Compound & Symmetry & measured & Theory & Static dielectric constant \\
\hline
barium yttrium copper selenide BaYCuSe$_3$ & Cmcm & - & r2SCAN+rVV10 & 14.2 \\
strontium beryllium nitride SrBe$_2$N$_2$ & I4/mcm & - & r²SCAN & 11.9 \\
silver iodide AgI & R3m & AgI (phase not stated): static permittivity 7 (low temperature) & r²SCAN & 11.9 \\
GaSbO3 & Pc & - & r²SCAN & 18.6 \\
Ti2O3(CNO)2 & P-1 & - & r2SCAN+D4 & 23.1 \\
Cs2PtP2 & Cmcm & - & r2SCAN+rVV10 & 11.4 \\
Li$_2$CN$_2$ & I4/mmm & - & r2SCAN+rVV10 & 5.0 \\
zircon-type YPO$_4$ & - & static permittivity 8.1 (xenotime, natural mineral) & r²SCAN & 8.6 \\
barium calcium fluoride Ba$_2$CaF$_6$ & P$\bar{6}$2m & - & r²SCAN & 11.0 \\
glaserite-type K$_3$ScV$_2$O$_8$ & - & - & r²SCAN & 12.5 \\
thallium fluoride TlF & Pmmn & - & r2SCAN+rVV10 & 13.2 \\
sodium lithium iodide NaLiI$_2$ & Pna2$_1$ & - & r2SCAN+rVV10 & 4.4 \\
KLiBeF4 & P63 & - & r2SCAN+rVV10 & 4.6 \\
TlGa(SO$_4$)$_2$ & P$\bar{3}$ & - & r²SCAN & 10.1 \\
BaBr$_2$Cl$_4$ & C2/m & - & r²SCAN & 14.5 \\
rhombohedral KIO$_3$ & R3m & KIO3 (P1): static permittivity 16.85 (298 K, at 2 MHz) & r²SCAN & 9.3 \\